First-principles data

Compound	Case	Theory	Remark	Energy (enthalpy) relative to AbA BcB stacking [meV per unit cell]
AbA AbA-stacked bilayer of WSSe (Se-W-S from the bottom) over WSSe (S-W-Se from the bottom)	compressed along the stacking direction at 1 GPa, stacking written bottom first, anions in caps	HSE06-D3(BJ) on r²SCAN+rVV10 geometries	not checked against measurements; sensitive to the layer spacing, which this method didn't relax	159.14